DFT results

At the PBEsol ΔSCF on r²SCAN+rVV10 geometries level, a surface Cl atom (bonded to Al of the adsorbate; 2.8 Å above the adsorbate-free surface's top heavy atom) beside reacted AlEt3 (split into C4H10AlCl (with Cl from the slab, with no bond to the surface) and C2H5 (on Si)) on Cl-terminated Si(100)-(2×1) (one Cl per dimer atom) (surface coverage 0.85 nm⁻²) (remark: its lab check passed, but had no case like this; other products may be lower) shows a Cl 2p3/2 binding energy (referenced to the vacuum level of the adsorbate-free surface, calibrated to one measured line) of 203.94 eV.

At the PBEsol ΔSCF on r²SCAN+rVV10 geometries level, a Cl atom (in BCl2; bonded to B, and to Ru of the surface; one of 2 alike) of reacted BCl3 (split into BCl2 (on Ru) and Cl (on Ru)) on pristine Ru(0001) (surface coverage 0.99 nm⁻²) (remark: its lab check passed, but had no case like this; other products may be lower) shows a Cl 2p3/2 BE (vs. EF, one-point calibration to experiment) of 199.16 eV.

At the HSE06 ΔSCF on r²SCAN+rVV10 geometries level, a Cl atom (in Cl3MoO; bonded to Mo; one of 3 alike) of reacted MoOCl4 (split into Cl3MoO (on O) and Cl (on Si)) on amorphous SiO2 surface at a coverage of 4.1 F atoms per nm² (surface coverage 0.69 nm⁻²) (remark: its lab check passed, but had no case like this; one small patch, and a learned potential made the glass; the surface is metastable, as it has a lower form; other products may be lower) shows a Cl 2p3/2 binding energy (referenced to the vacuum level of the adsorbate-free surface, calibrated to one measured line) of 205.30 eV.

According to PBEsol ΔSCF on r²SCAN+rVV10 geometries, a Cl atom (bonded to Sn; accepting an H bond from O; one of 4 alike) of intact adsorbed SnCl4 on hydroxylated α-Al2O3(0001) slab carrying 15.3 bridging OH groups per square nanometer of surface (surface coverage 0.73 nm⁻²) (remark: its lab check passed, but had no case like this; a bond of the surface opens) has a Cl 2p3/2 binding energy (referenced to the vacuum level of the adsorbate-free surface, calibrated to one measured line) of 203.43 eV.

At the PBEsol ΔSCF on r²SCAN+rVV10 geometries level, a Cl atom (in Cl2Ti; bonded to Ti, and to Mo of the surface) of reacted TiCl4 (split into Cl2Ti (on Mo and O) and 2 × Cl (on Mo)) on Mo(110)-(2×1)-O (θ = 1/2, 3-fold hollow sites) (surface coverage 0.89 nm⁻²) (remark: its lab check passed, but had no case like this; other products may be lower) shows a Cl 2p3/2 BE (vs. EF, one-point calibration to experiment) of 199.04 eV.